Calculated properties

crystal, system, method, remark, "loss of infrared intensity per cell, expressed as that of a single line of equal height [km/mol]"
"hydroxylated α-cristobalite SiO2(101) (single silanols, 4.9 OH/nm²)", "loss peak (mostly the O-H stretch of weakly hydrogen-bonded OH bonded to Si) in the infrared difference spectrum (after less before, reacting groups only, field normal to the surface, 20 cm-1 line width) of the step O-SiMe3* + WF6 → O-WF5* + SiMe3F (earlier: SiMe3(NMe2) binds at O-H and loses NMe2 as HNMe2), computational cell 1.6 nm² in area", r²SCAN+rVV10, not checked against measurements; the product may have lower forms, 45